Calculated properties

HSE06-D3(BJ)//r2SCAN+rVV10 gives the reaction SiH2CH3* → SiH2* + CH3* (decomposition of an adsorbed fragment; the group's CH3 moves to a surface Ge atom that is two bonds from its site, and its Si atom bonds to a surface Ge atom that is two bonds from its site) at the two atoms of one dimer (Ge-SiH2CH3 and Ge-H) on otherwise uncovered germanium (001) surface with 2×1 periodicity (2.56 nm² simulation cell) (remark: not checked against measurements; the reference surface relaxed to a lower form) a ΔE_rxn, product at the best site found of 0.03 eV.